## monoclinic MgCu$_{2}$SiTe$_{3}$S (Pc, #7)
DFT-PBEsol results
ΔH$_{f}$: -0.34 eV atom⁻¹

## monoclinic ordered Sn$_{0.125}$Ge$_{0.75}$Si$_{0.125}$ (Cm, #8), neutral vacant Ge site (VGe) (site 4 of 12), cell size N$_{atoms}$ = 32
r2SCAN+SOC results
density of states within about 0.4 eV of the Fermi energy: 0.135 states/eV per atom

## corundum-type Ti$_{2}$O$_{3}$, Ir on the Ti site (IrTi), 1 of 16 replaced
DFT-PBEsol results
density of states within about 0.4 eV of the Fermi energy: 0.578 states/eV per atom

## monoclinic InAl$_{2}$GaP$_{3}$As (Pm, #6)
PET-OMat-S (machine-learned potential) results
polycrystalline transverse sound velocity: 3.291 km/s
Debye temperature derived from elastic moduli: 384.0 K

## rhombohedral Mo$_{2}$SSe$_{2}$Te (R3m, #160)
hybrid DFT (HSE06) results
theoretical largest spacing between adjacent energy levels near the Fermi level: 0.802 eV
theoretical E$_{LUMO}$ − E$_{HOMO}$: 0.802 eV

## tetragonal LaAuN (P4/nmm, #129), neutral vacant Au site (VAu), 24-atom supercell, referenced to the pure elements
DFT (LDA) results
remark: doubtful: it includes the strain energy of another functional's geometry
formation energy E$_{f}$: 0.85 eV

## monoclinic HfPt$_{3}$S$_{8}$ (C2/m, #12), Al on the Pt site (AlPt) (site 2 of 2), 1 of 9 replaced
vdW-DF-cx results
remark: doubtful: it includes the strain energy of another functional's geometry
energy of substitution: -1.67 eV

## γ-Nb4N3 (I4/mmm), Hf substituting for Nb (5-fold site), 1 in 20
hybrid DFT (HSE06) results
energy of substitution: -1.04 eV

## hexagonal Ca$_{2}$Au$_{3}$Zn$_{6}$ (P-62m, #189), (10-10) slab, 13.2 Å thin film
DFT-PBEsol results
surface energy γ: 1.00 J m-2

## triclinic Mg$_{3}$Ti$_{5}$BiO$_{15}$ (P1, #1), far configuration
optB86b-vdW results
theoretical largest spacing between adjacent energy levels near the Fermi level: 1.096 eV
theoretical E$_{LUMO}$ − E$_{HOMO}$: 1.096 eV

## hexagonal Au$_{2}$Ga$_{2}$Sn (P6$_{3}$/mmc, #194), (0001) slab, 6.4 Å thin film
DFT-PBEsol results
surface energy γ: 0.84 J m-2

## AlB$_{2}$N$_{3}$, O on the N site (ON) in a sheet, 8.33% O-doped
DFT-PBEsol results
remark: doubtful
WF: 2.19 eV